r2SCAN+U gives the calcium indium vanadium oxide Ca$_{16}$InV$_{15}$O$_{48}$ (space group P$\bar{1}$) a bulk modulus B of 182 GPa.
band alignment in G0W0 (on r2SCAN's bands) gives a (011) slab of yttrium hafnium sulfide Y$_{2}$HfS$_{5}$ (space group Pnma) a G0W0 ionization potential of 5.64 eV and an electron affinity from one-shot GW of 3.31 eV.
DFT-HSE06 gives Cd(SeH)Br (space group P6$_{3}$mc) a theoretical electronic band gap of 2.83 eV.
DFT-r2SCAN gives a (331) slab of Heusler Co$_{2}$NbGa a surface formation energy of 2.64 J/m2.
the study of a defect (r2SCAN, against HSE06's band edges, with one trapped carrier's self-interaction removed) gives calcium at the indium position in indium aluminum phosphide In$_{2}$AlP$_{3}$ (space group I$\bar{4}$m2) a defect formation energy E$_{f}$ (E$_{F}$ at midgap, most favorable chemical potentials) of 1.51 eV and a mid-gap defect formation energy minimised over sites and allowed chemical potentials of 1.51 eV.
DFT-r2SCAN gives a (10$\bar{1}$4) slab of titanium tungsten carbide TiWC$_{2}$ (space group R$\bar{3}$m) a WF of 3.78 eV.
band alignment (HSE06, as a correction to r2SCAN+rVV10) predicts that a (010) slab of Na$_{2}$MgSiO$_{4}$ (space group Pc) (remark: about 0.4 eV less on a face of like energy) has a band-edge overpotential for oxygen evolution χ(O₂) at pH 7 (HSE06) of 1.34 eV and a minimum HSE06 band-edge margin of the lowest-energy surface for straddling the water redox potentials at neutral pH of 1.34 eV.
DFT-r2SCAN gives the niobium iron silicide Nb$_{48}$FeSi$_{15}$ (space group P1) a formation energy per atom of -0.44 eV atom⁻¹.
r2SCAN+rVV10 predicts that Mg2In2Te5 (space group P-3m1) has a crystallographic density D$_{x}$ of 5.24 g cm⁻³, an energy relative to competing phases of 20 meV/atom and a cohesive energy E$_{c}$ of 3.06 eV atom⁻¹.
DFT (LDA) gives a (10$\bar{1}$2) slab of hafnium zirconium carbide HfZr$_{2}$C$_{3}$ (space group P$\bar{3}$m1) a WF of 4.38 eV.
DFT-r2SCAN predicts that MnIr$_{4}$ intermetallic (space group I4/m) has a stabilisation of the most favourable collinear or non-collinear magnetic structure with respect to FM of 109 meV per magnetic atom.
r2SCAN+rVV10 gives Y$_{5}$BS$_{4}$ (space group I4/m) a crystallographic density D$_{x}$ of 4.67 g cm⁻³, an energy relative to competing phases of 6 meV/atom, a cohesive energy E$_{c}$ of 6.05 eV atom⁻¹ and a density of states at the Fermi energy of 0.27 per eV per atom.
r2SCAN+rVV10 gives a (11$\bar{2}$0) slab of Sb$_{2}$AsTe (space group R$\bar{3}$m) a surface formation energy of 0.29 J/m2.
DFT-HSE06 gives the barium copper tin selenide BaCu$_{2}$SnSe$_{4}$ (space group Ama2) a theoretical minimum direct band gap of 1.54 eV. Experiment gives it a band gap of 1.72 eV (orthorhombic).
DFT-r2SCAN predicts that the yttrium zirconium nitride Y$_{4}$ZrN$_{5}$ (space group I4/mmm) has a bulk modulus B of 183 GPa.
DFT-r2SCAN predicts that the niobium nickel palladium antimonide Nb$_{8}$Ni$_{2}$PdSb$_{4}$ (space group I$\bar{4}$2m) has a crystallographic density D$_{x}$ of 8.89 g cm⁻³, an energy relative to competing phases of 33 meV/atom, a cohesive energy E$_{c}$ of 5.34 eV atom⁻¹ and a density of states at the Fermi energy of 0.69 per eV per atom.
DFT-r2SCAN gives a (101) slab of Fe$_{11}$Rh$_{5}$ intermetallic (space group P4/mmm) a surface formation energy of 2.38 J/m2.
DFT-HSE06 gives TmYO2(O2) (space group Cm) (remark: 4f levels left out) a theoretical minimum direct band gap of 6.05 eV and a theoretical electronic band gap E$_{g}$ with SOC included of 5.87 eV.
r2SCAN+U+rVV10 predicts that 2H-BaNiO3 (space group P63/mmc) has a bulk modulus B of 104 GPa.
DFT-r2SCAN gives the lithium lanthanum aluminum oxide LiLa$_{4}$AlO$_{8}$ (space group Cmmm) a crystallographic density D$_{x}$ of 6.57 g cm⁻³, an energy relative to competing phases of 9 meV/atom and a cohesive energy E$_{c}$ of 6.59 eV atom⁻¹.
r2SCAN+rVV10 predicts that a neutral missing tellurium atom in Ag3NdTe3 (space group R-3) (remark: 4f moments left out) has a change in net spin moment caused by a single vacancy of 0.00 μB.
r2SCAN+rVV10 predicts that the (110) surface of Y2Pt2O7 (space group Fd-3m) has a CBM depth below vacuum (semi-local functional) of 3.61 eV and a semilocal ionisation potential IP = E$_{vac}$ − E$_{V}$ of 5.46 eV.
r2SCAN+rVV10 gives the aluminum iridium oxide Al$_{2}$IrO$_{6}$ (space group P4$_{2}$/mnm) a crystallographic density D$_{x}$ of 6.71 g cm⁻³, an energy relative to competing phases of 40 meV/atom, a cohesive energy E$_{c}$ of 5.76 eV atom⁻¹ and a density of states at the Fermi energy of 0.13 per eV per atom.
DFT-r2SCAN predicts that a (103) slab of plutonium nickel silicide PuNi$_{2}$Si$_{2}$ (space group I4/mmm) has an adsorption energy of H$_{2}$O calculated with the r²SCAN functional of -0.75 eV, an adsorption energy of NH$_{3}$ calculated with the r²SCAN functional of -0.91 eV and a r²SCAN relative adsorption energy ΔΔE_ads(H$_{2}$O − NH$_{3}$) of 0.159 eV.